DFT results

compound  space group  system  theory  computed widest gap near the Fermi level [eV]  computed gap between filled and empty levels [eV]
monoclinic Cl₄Hg₂K₂O₃S  P2₁/m  neutral O vacancy (VO) (2-fold site), supercell of 24 atoms  LDA  1.045  1.045